DFT results

rVV10 gives GaAl4As3Sb2 [R3m] (remark: doubtful: it includes the strain energy of another functional's geometry) an E_f of -0.30 eV atom⁻¹. vdW-DF3-opt1 gives hR24-WB3 [R-3m] an E_f of -0.30 eV atom⁻¹. r2SCAN gives Zr3Pd [Pm-3n] an E_f of -0.31 eV atom⁻¹. PBEsol gives Au2NiSc3 [P4/mmm] an E_f of -0.70 eV atom⁻¹. LDA gives AlIn3SbAs3 [Amm2] an E_f of -0.20 eV atom⁻¹. LAK gives MgTi2Zr [P4mm] an E_f of 0.04 eV atom⁻¹. optB88-vdW predicts that Ir3Ru3Ti3CdMg2 [Imm2] (remark: doubtful: it includes the strain energy of another functional's geometry) has an E_f of -0.51 eV atom⁻¹. r2SCAN gives PbMn4Ba2Ge3 [Amm2] (remark: doubtful: it relaxed to a cell whose proportions differ from the given one's by over 8%) an E_f of -0.41 eV atom⁻¹. HSE06 gives Sr4SeTe2S [Cmmm] an E_f of -2.06 eV atom⁻¹. r2SCAN gives PtGeTe [P2_13] an E_f of -0.48 eV atom⁻¹. WC gives GaCoPdSc [F-43m] (remark: not the ground state) an E_f of -0.63 eV atom⁻¹. RPA@r²SCAN predicts that CrVMoTiC2 [P4mm] has an E_f of -0.38 eV atom⁻¹. r2SCAN gives Sn2Ge5Si [R3m] an E_f of 0.12 eV atom⁻¹. AM05 predicts that InPdRuCd [F-43m] has an E_f of -0.09 eV atom⁻¹. SevenNet-0+D3(BJ) (machine-learned potential) predicts that ScSeCl [F-43m] has an E_f of -1.81 eV atom⁻¹. rSCAN gives AuPS2 [Cm] (remark: doubtful: it includes the strain energy of another functional's geometry) an E_f of -0.15 eV atom⁻¹. HSE06 gives SnThTl2S4 [P2/m] an E_f of -1.08 eV atom⁻¹. PBEsol predicts that Zn2SnSe3S [Cm] has an E_f of -0.53 eV atom⁻¹. PET-OMAD-S (machine-learned potential) predicts that AlSc2In [Cmcm] (remark: doubtful: it relaxed to a cell whose proportions differ from the given one's by over 8%) has an E_f of -0.46 eV atom⁻¹. PBEsol predicts that ZnCd3Mg2Te6 [C222] has an E_f of -0.53 eV atom⁻¹. HSE06 gives LaNaTe2 [R-3m] an E_f of -1.62 eV atom⁻¹. BEEF-vdW predicts that Cu4TiTe4 [I-42m] has an E_f of -0.29 eV atom⁻¹. PET-OMAD-S+D3(BJ) (machine-learned potential) gives Mg6TeS5 [Cm] an E_f of -1.27 eV atom⁻¹. r2SCAN predicts that AlZn3Ba2 [Cm] (remark: doubtful: it includes the strain energy of another functional's geometry) has an E_f of -0.19 eV atom⁻¹. PBEsol predicts that CdMg2O3 [Immm] has an E_f of -2.14 eV atom⁻¹. HSE06 predicts that GaAu2Mn [Fm-3m] has an E_f of -0.28 eV atom⁻¹. SevenNet-l3i5 (machine-learned potential) gives TiW2 [Fd-3m] an E_f of -0.02 eV atom⁻¹. PBEsol predicts that CdLi2SiSe3Te [Cm] has an E_f of -0.71 eV atom⁻¹. PBEsol predicts that InZn2Hf3 [P4/mmm] has an E_f of -0.20 eV atom⁻¹. TM predicts that YScO2 [R-3m] has an E_f of -2.88 eV atom⁻¹. LDA gives Cs2GeP2 [Ibam] an E_f of -0.45 eV atom⁻¹. optB88-vdW gives Zn4CdSe2Te3 [R3m] an E_f of -0.54 eV atom⁻¹.